Crystal & Space group & System & Functional & Remark & Result \\
\hline
low-density a-InGaZnO$_4$ (ρ = 5.24 g/cm³) & - & O atom (neighbours Ga at 1.81 Å (which has 4 O), Zn at 1.87 Å (3 O), Zn at 1.98 Å (4 O)), non-defective cell, melt-quench realization 6 & LAK ΔSCF on r²SCAN geometries & not checked against measurements; a learned potential made the glass & oxygen 1s core-level binding energy minus its mean value in the film without defects 0.23 eV \\
α-cristobalite SiO2(101) with 4.9 single silanols per nm² & - & O atom (in HHfI2O; bonded to H and Hf; accepting an H bond from O) of the adsorbed product of the step O-HfI3* + H2O → O-HfI2(OH)* + HI (earlier: HfI4 binds at O-H and loses I as HI), coverage 0.61 per nm² & PBEsol ΔSCF on r²SCAN+rVV10 geometries & not checked against measurements; the product may have lower forms & O 1s XPS peak shift in binding energy, referenced to O with 2 bonded H neighbours in H$_2$O vapour -2.03 eV \\
amorphous HfO$_2$ with 6.7 OH groups/nm² & - & O atom (in CH2O; bonded to C, and to 2 Hf of the surface) of reacted HCHO (turned into CH3O2 (with OH from the slab, on Hf)), at a coverage of 0.84/nm² & PBEsol ΔSCF on r²SCAN+rVV10 geometries & not checked against measurements; one small patch, and a learned potential made the glass; other products may be lower & O 1s core-electron binding energy shift (ΔCEBE) relative to O bound to C in an isolated HCHO molecule -3.79 eV \\
bixbyite indium oxide & Ia$\bar{3}$ & Mo$_{\mathrm{In}}$, charge +3, on the In site with 6 O at 2.13 to 2.23 Å, atom: O with 1 Mo at 1.86 Å and 3 In at 2.36 to 2.44 Å, 1.9 Å from the defect & PBEsol ΔSCF on r²SCAN geometries & such values missed their lab check & E$_B$(O 1s) − E$_B$(O 1s, perfect crystal) 1.79 eV \\